First-principles data

Task: estimate the DFT-r2SCAN result for La2GaSi2 (space group Immm).
Answer: C11 101 GPa, C12 29.4 GPa, C13 62.1 GPa, C22 93.0 GPa, C23 52.8 GPa and C33 151 GPa

Q: What does r2SCAN+U give for Cl3 Fe1 Mn7 O10 (space group Fm-3m, cubic)?
A: The C11 is 211 GPa, the C12 is 97.6 GPa and the C44 is 55.5 GPa.

Task: estimate the DFT-r2SCAN result for Ru3 Sc1 Zr2 (space group P4/mmm, tetragonal).
Answer: C11 349 GPa, C12 99.0 GPa, C13 93.8 GPa, C33 337 GPa, C44 65.8 GPa and C66 67.6 GPa

Task: estimate the r2SCAN+rVV10 result for Eu2(C4O4)2(C2O4)·4H2O (space group P21/c, monoclinic).
Answer: C44 22.1 GPa, C55 23.0 GPa, C66 18.8 GPa, C15 -8.8 GPa, C25 -10.1 GPa and C35 8.8 GPa

Q: What does DFT-r2SCAN give for Bi1 Ir1 O6 Zr1 (space group P-31c, trigonal)?
A: The C11 is 241 GPa, the C12 is 120 GPa, the C13 is 108 GPa, the C33 is 147 GPa, the C44 is 67.8 GPa and the C15 is 12.3 GPa.

Task: estimate the DFT-r2SCAN result for Cu2 Na3 O6 Sb1 (space group C2/m, monoclinic).
Answer: C46 13.0 GPa

Task: estimate the DFT-r2SCAN result for Ca2 La1 O6 Sb1 (space group R-3, rhombohedral).
Answer: C11 239 GPa, C12 106 GPa, C13 72.0 GPa, C33 190 GPa, C44 59.9 GPa and C14 -9.6 GPa

Q: What does r2SCAN+rVV10 give for Ba6 S1 Se3 Te2 (space group C2/m, monoclinic)?
A: The C11 is 84.1 GPa, the C12 is 13.6 GPa, the C13 is 15.5 GPa, the C22 is 65.9 GPa, the C23 is 34.9 GPa and the C33 is 63.5 GPa.

Task: estimate the DFT-r2SCAN result for Ag1 Lu1 Pb1 (space group P-62m, hexagonal).
Answer: C11 117 GPa, C12 48.4 GPa, C13 62.1 GPa, C33 114 GPa and C44 41.2 GPa

Task: estimate the DFT-r2SCAN result for Ag4 Mg1 Sc1 (space group Cmmm, orthorhombic).
Answer: C11 166 GPa, C12 71.1 GPa, C13 24.3 GPa, C22 131 GPa, C23 74.3 GPa and C33 164 GPa

Q: What does r2SCAN+rVV10 give for Sr(PF6)2 (strontium hexafluorophosphate) (space group P-4m2, tetragonal)?
A: The C11 is 30.9 GPa, the C12 is 8.8 GPa, the C13 is 14.9 GPa, the C33 is 20.5 GPa, the C44 is 9.5 GPa and the C66 is 2.6 GPa.

Task: estimate the r2SCAN+rVV10 result for O1 Se3 Te1 (space group P1, triclinic).
Answer: C44 6.6 GPa, C55 8.7 GPa, C66 7.1 GPa, C14 -4.3 GPa, C15 0.4 GPa and C16 -1.1 GPa

Task: estimate the DFT-r2SCAN result for Rh4 Sc5 Si6 (space group Immm, orthorhombic).
Answer: C11 216 GPa, C12 116 GPa, C13 88.5 GPa, C22 257 GPa, C23 86.7 GPa and C33 210 GPa

Q: What does DFT-r2SCAN give for Mg1 N5 O2 P3 Sr1 (space group P21/c, monoclinic)?
A: The C11 is 167 GPa, the C12 is 75.4 GPa, the C13 is 68.3 GPa, the C22 is 206 GPa, the C23 is 109 GPa and the C33 is 173 GPa.

Q: What does r2SCAN+rVV10 give for KNaPb2Cl6 (space group R3)?
A: The C11 is 33.5 GPa, the C12 is 24.0 GPa, the C13 is 20.3 GPa, the C33 is 23.9 GPa, the C44 is 8.2 GPa and the C14 is -2.4 GPa.

Q: What does r2SCAN+rVV10 give for Ba1 Cu1 Se3 Y1 (space group Cmcm, orthorhombic)?
A: The C11 is 111 GPa, the C12 is 37.2 GPa, the C13 is 22.1 GPa, the C22 is 76.6 GPa, the C23 is 32.5 GPa and the C33 is 111 GPa.